HSE06 gives the (100) surface plane of alluaudite-like Na₃In₂(PO₄)₃ (outermost layer O, subsurface 2 O, from the bulk band edges) a VBM depth below vacuum of 8.8 eV.

r²SCAN predicts that the (010) surface of Ca2RhPtZn [Imm2] (ending in Ca over RhPtZn) has a mean in-plane tensile surface stress of 1.6 N/m.

DD-RSH-CAM gives Ta on Mg's site in MgZn7Se8 [F-43m] an emission FWHM at 300 K for electron capture in charge state +2 of 0.31 eV.

HSE06 predicts that the (100) surface plane of Sr₂PdIrO₆ [No. 12] (outermost layer Sr, subsurface O, from the bulk band edges) (remark: The ionisation energy lies outside the usual range, so it may be wrong) has a VBM depth below vacuum of 2.4 eV.